Calculated properties

Calculations on TaZnAl (P4/nmm, tetragonal) with DFT-PBEsol yield a theoretical band gap of 0.00 eV. Calculations on CaMgZn2Al (I-4m2) with HSE03 (remark: without LO-TO splitting) yield a highest optical phonon frequency at Γ of 260 cm⁻¹. Calculations on BaSWO₆ (P3, trigonal) with PET-OMAD-S+D3(BJ) (machine-learned potential) yield an elastic modulus C44 of 30.26 GPa, a polycrystalline Poisson's ratio ν (Hill average) of 0.321, a polycrystalline longitudinal sound velocity of 3.734 km s⁻¹, a transverse wave speed c_T in a polycrystalline solid of 1.917 km s⁻¹ and a Debye temperature Θ_D from the average sound velocity of 259.7 K. Calculations on CaGa₂P₂O₇ (R32, rhombohedral) with r²SCAN+D3(BJ) yield a theoretical lowest direct band-gap energy E_dir of 4.082 eV. Calculations on AuMnSb (P4/nmm) with PBEsol+DMFT (remark: not the ground state) yield a largest lasting magnetic moment of any d shell in the paramagnetic regime of 3.327 μB and a highest instantaneous on-site magnetic moment of the d electrons of 3.498 μB. With optB88-vdW, we obtain for YTaN₂ (R-3m, rhombohedral) a heat of formation of -1.71 eV per atom. With optB88-vdW, we obtain for Sr₂SCl₂ (P-3m1, trigonal) (remark: doubtful: it relaxed to a cell whose proportions differ from the given one's by over 8%) a hole conductivity effective mass (directional harmonic mean) of 1.159 m₀, an arithmetic mean of the Voigt and Reuss shear moduli of 15.41 GPa, an E_Hill of 40.33 GPa, an elastic modulus C11 of 65.49 GPa and an elastic modulus C12 of 30.65 GPa. Calculations on BaGe₂Br₆ (C2/m, monoclinic) with GW (G0W0 from HSE06) yield a theoretical lowest direct band-gap energy E_dir of 4.120 eV.